Rb<sub>2</sub>CoF<sub>6</sub> (space group Fm-3m, no. 225) was studied in WC (remark: doubtful: it includes the strain energy of another functional's geometry), where its formation energy equals -2.2 eV/atom.

Within DFT (PBEsol), Ba2Au4ZnGe3 (space group P-4m2) is found to have a formation energy of -0.5 eV/atom.

Ca<sub>4</sub>PdPt<sub>3</sub>In<sub>2</sub> (space group P1, no. 1) was studied in DFT (PBEsol), where its formation energy equals -0.8 eV/atom.

SrCaGe (space group F-43m, no. 216) was studied in DFT (PBEsol), where its formation energy equals -0.5 eV/atom.

GaAl<sub>2</sub>AsSb<sub>2</sub> (space group Cm, no. 8) was studied in N12, where its formation energy equals -0.1 eV/atom.

Ag<sub>3</sub>Br<sub>5</sub> (space group C2/m, no. 12) was studied in TM (remark: doubtful: it includes the strain energy of another functional's geometry), where its formation energy equals -0.4 eV/atom.

Ga<sub>3</sub>FeN<sub>4</sub> (space group P-43m, no. 215) was studied in MACE-MPA-0 (machine-learned potential) (remark: not the ground state), where its formation energy equals -0.2 eV/atom.

Within r²SCAN+SOC, NbMoN (space group P4/nmm, no. 129) (remark: doubtful: it includes the strain energy of another functional's geometry) is found to have a formation energy of -0.9 eV/atom.

Within DFT (PBEsol), Ba5Se4Te (space group Immm) is found to have a formation energy of -2.0 eV/atom.

rock-salt ZrN (space group Fm-3m) was studied in r2SCAN meta-GGA, where its formation energy equals -1.9 eV/atom. In the lab, ZrN (Fm-3m) shows a formation enthalpy of -87 kcal/mol (298 K).

Within AM05, Cd<sub>2</sub>Zn<sub>3</sub>S<sub>4</sub>Se (space group I-4m2, no. 119) (remark: doubtful: it includes the strain energy of another functional's geometry) is found to have a formation energy of -0.6 eV/atom.

Within DFT-LDA, Na<sub>3</sub>LiH<sub>4</sub>Se<sub>4</sub> (space group P2, no. 3) (remark: doubtful: it includes the strain energy of another functional's geometry) is found to have a formation energy of -0.6 eV/atom.

Within HSE06 hybrid DFT, ZrPd5Zn4 (space group P4/mmm) (remark: doubtful: it includes the strain energy of another functional's geometry) is found to have a formation energy of -0.7 eV/atom.

Within PET-OMAD-S (machine-learned potential), Mg<sub>3</sub>Pb<sub>4</sub>Se<sub>7</sub> (space group C2/m, no. 12) is found to have a formation energy of -0.8 eV/atom.

Within HSE06 hybrid DFT, Ru<sub>6</sub>GaGe (space group P-6m2, no. 187) is found to have a formation energy of 0.1 eV/atom.

Within PET-OMat-S (machine-learned potential), Ba<sub>3</sub>NiRu<sub>2</sub>Ir<sub>3</sub>As<sub>6</sub> (space group F222, no. 22) is found to have a formation energy of -0.7 eV/atom.

Lu<sub>5</sub>ScSe<sub>4</sub>S<sub>4</sub> (space group P1, no. 1) was studied in r2SCAN meta-GGA, where its formation energy equals -2.2 eV/atom.

CaMg<sub>3</sub>Mo<sub>4</sub>O<sub>16</sub> (space group C2, no. 5) was studied in DFT-LDA (remark: doubtful: it includes the strain energy of another functional's geometry), where its formation energy equals -2.7 eV/atom.

Within DFT-LDA, triclinic Mg2Pb2TeSSe2 (space group P-1) (remark: doubtful: it includes the strain energy of another functional's geometry) is found to have a formation energy of -0.8 eV/atom.

rocksalt scandium monoselenide (space group Fm-3m, no. 225) was studied in r²SCAN+D3(BJ), where its formation energy equals -1.9 eV/atom.

NiCu4 (space group I4/mmm) was studied in PET-OMat-S (machine-learned potential), where its formation energy equals 0.0 eV/atom.

Rb<sub>2</sub>MgHF<sub>3</sub> (space group Immm, no. 71) was studied in r2SCAN meta-GGA, where its formation energy equals -2.6 eV/atom.

Ag<sub>2</sub>CdSiS<sub>3</sub>Te (space group Cm, no. 8) was studied in r²SCAN+SOC (remark: doubtful: it includes the strain energy of another functional's geometry), where its formation energy equals -0.5 eV/atom.

Pb<sub>4</sub>SeS<sub>3</sub> (space group Cmmm, no. 65) was studied in MS2 (remark: doubtful: it includes the strain energy of another functional's geometry), where its formation energy equals -0.5 eV/atom.